With vdW-DF-cx+U, we obtain for FeZnSn<sub>2</sub>O<sub>6</sub> (R3) a density of states within about 0.4 eV of the Fermi level of 0.284 states/eV per atom, a spin polarisation near the Fermi level of -94.43 % and a largest spin moment on one atom of 3.844 μB.

Calculations on a neutral In-on-Pt antisite in Rh2PtIn (I4/mmm) (32-atom cell) with vdW-DF-cx yield a density of states within about 0.4 eV of the Fermi level of 0.986 states/eV per atom.

With LDA, we obtain for Hf<sub>6</sub>Zn<sub>5</sub>CoN<sub>2</sub> (Cm) (closely spaced dopants) (remark: doubtful: the average over energy may be far from the value at the Fermi level itself, and can even change the other way) a density of states within about 0.4 eV of the Fermi level of 0.597 states/eV per atom.

With PBEsol, we obtain for a gallium-on-vanadium substitution in UV<sub>2</sub>O<sub>6</sub> (P-31m) (site fraction 1/6) (remark: doubtful) a density of states within about 0.4 eV of the Fermi level of 0.676 states/eV per atom and a spin polarisation near the Fermi level of 87.75 %.

With r2SCAN, we obtain for a neutral tellurium monovacancy (next to 1 Ag and 3 Ga) in AgGaTe<sub>2</sub> (R3m) (28-atom simulation cell) a density of states within about 0.4 eV of the Fermi level of 0.433 states/eV per atom.

Calculations on a gold-on-zinc substitution in Pt<sub>9</sub>CuZn<sub>2</sub> (P4/mmm) (with 25% gold) with r2SCAN+SOC yield a density of states within about 0.4 eV of the Fermi level of 0.795 states/eV per atom.

Calculations on a zinc-on-niobium substitution in NbIr<sub>3</sub> (Pm-3m) (site fraction 1/8) with PBEsol yield a density of states within about 0.4 eV of the Fermi level of 0.537 states/eV per atom.

With LDA, we obtain for Ni<sub>5</sub>As<sub>2</sub> (Ibam) a density of states within about 0.4 eV of the Fermi level of 0.686 states/eV per atom.

With LDA, we obtain for a cadmium-on-nickel substitution in BiNiF<sub>6</sub> (R-3) (site fraction 1/4) a density of states within about 0.4 eV of the Fermi level of 0.217 states/eV per atom and a largest spin moment on one atom of 0.621 μB.

Calculations on a neutral C-on-Al antisite (15-fold site) in Ta3CrAl2C2 (P3m1) (32-atom cell) with HISS yield a density of states within about 0.4 eV of the Fermi level of 0.287 states/eV per atom.

With MS0, we obtain for a neutral In-on-Sb antisite (site 1 of 2) in InSb4Te7 (P-3m1) (36-atom cell) a density of states within about 0.4 eV of the Fermi level of 0.240 states/eV per atom.

Calculations on Ir substituting for Pt (4-fold site) in Y2FePt3Ge4 (P-4m2) (1 in 12) with r2SCAN+SOC yield a density of states within about 0.4 eV of the Fermi level of 0.449 states/eV per atom.

With HSE06, we obtain for neutral hydrogen in an interstitial position in HfCoAs (Pnma) (24-atom simulation cell) a density of states within about 0.4 eV of the Fermi level of 0.298 states/eV per atom.

Calculations on a sodium-on-tungsten substitution in WGe<sub>2</sub> (I4/mmm) (site fraction 1/9) with r2SCAN+SOC yield a density of states within about 0.4 eV of the Fermi level of 0.222 states/eV per atom.

With SCAN+rVV10, we obtain for Sr<sub>3</sub>Sn<sub>5</sub> (Cmcm) a density of states within about 0.4 eV of the Fermi level of 0.390 states/eV per atom.

Calculations on Y<sub>3</sub>Ni<sub>2</sub>Ag<sub>3</sub> (P-62m) with PBEsol yield a density of states within about 0.4 eV of the Fermi level of 0.632 states/eV per atom.

Calculations on CoCu (R-3m) with r2SCAN+rVV10 yield a density of states within about 0.4 eV of the Fermi level of 0.568 states/eV per atom, a spin polarisation near the Fermi level of -52.42 % and a largest spin moment on one atom of 1.930 μB.

With HSE06, we obtain for neutral platinum on the calcium site in CaYPt<sub>2</sub> (P4/mmm) (32-atom simulation cell) a density of states within about 0.4 eV of the Fermi level of 0.321 states/eV per atom.

With PBEsol, we obtain for a lead-on-germanium substitution (site 2 of 2) in SrCaRh<sub>2</sub>Ge<sub>2</sub> (P4mm) (with 12.5% lead) a density of states within about 0.4 eV of the Fermi level of 0.589 states/eV per atom.

With PBEsol, we obtain for a tellurium-on-boron substitution in AlB2-type HfB<sub>2</sub> (site fraction 1/16) a density of states within about 0.4 eV of the Fermi level of 0.258 states/eV per atom.

With rSCAN, we obtain for a neutral Ti vacancy in Ti4As3 (I-43d) (28-atom cell) a density of states within about 0.4 eV of the Fermi level of 0.726 states/eV per atom.

With r2SCAN, we obtain for neutral antimony on the scandium site (14-fold site) in Sc<sub>5</sub>Sn<sub>2</sub>Sb (I4/mcm) (32-atom simulation cell) (remark: doubtful: the average over energy may be far from the value at the Fermi level itself, and can even change the other way) a density of states within about 0.4 eV of the Fermi level of 0.926 states/eV per atom.

Calculations on neutral copper on the platinum site (next to 11 Cu and 1 Pt) in Pt<sub>3</sub>Cu<sub>8</sub> (C2/m) (33-atom simulation cell) with r2SCAN yield a density of states within about 0.4 eV of the Fermi level of 0.320 states/eV per atom.

Calculations on a germanium-on-nickel substitution in rhombohedral LaNiO<sub>3</sub> (site fraction 1/8) with PBEsol yield a density of states within about 0.4 eV of the Fermi level of 0.338 states/eV per atom.

Calculations on a neutral palladium monovacancy in V<sub>6</sub>CoPd (Pm-3) (32-atom simulation cell) with r2SCAN yield a density of states within about 0.4 eV of the Fermi level of 1.157 states/eV per atom.

With rev-vdW-DF2, we obtain for a molybdenum-on-tantalum substitution in Zr<sub>2</sub>TaWC<sub>4</sub> (P2/m) (site fraction 1/4) a density of states within about 0.4 eV of the Fermi level of 0.310 states/eV per atom.

With PBEsol, we obtain for a neutral Ga-on-Ag antisite in Ag6InGa8 (R-3) (30-atom cell) a density of states within about 0.4 eV of the Fermi level of 0.293 states/eV per atom.

Calculations on a neutral copper monovacancy in Pd<sub>2</sub>CuSn (P4/mmm) (32-atom simulation cell) with HSE06 yield a density of states within about 0.4 eV of the Fermi level of 0.387 states/eV per atom.

With r2SCAN+D3(BJ), we obtain for I substituting for Te (site 2 of 3) in HfZrSeTe3 (Cm) (1 in 18) a density of states within about 0.4 eV of the Fermi level of 0.260 states/eV per atom.

Calculations on TaRu6Al5 (C2/m) with optB86b-vdW yield a density of states within about 0.4 eV of the Fermi level of 0.655 states/eV per atom.

With PBEsol, we obtain for a platinum-on-nickel substitution (site 1 of 3) in Ni<sub>3</sub>Cu (Pmm2) (site fraction 1/24) a density of states within about 0.4 eV of the Fermi level of 1.447 states/eV per atom, a spin polarisation near the Fermi level of -52.91 %, a net spin moment of the cell of 11.95 μB and a largest spin moment on one atom of 0.574 μB.

Calculations on PdSn<sub>2</sub> (Fm-3m) with vdW-DF3-opt1 (remark: doubtful) yield a density of states within about 0.4 eV of the Fermi level of 0.398 states/eV per atom.